DFT results

According to DFT-r2SCAN, oxygen vacancy with incorporated nitrogen near the interface of amorphous SiO2 on amorphous InGaZnO4, model 2 (0.5 Å into the amorphous InGaZnO4 from interface 2) (remark: one site in one model; the glass itself may hold the carrier; the same calculation in HSE06 missed its lab check) has an Et − Ev (+1/-1), a-InGaZnO4 of 0.66 eV.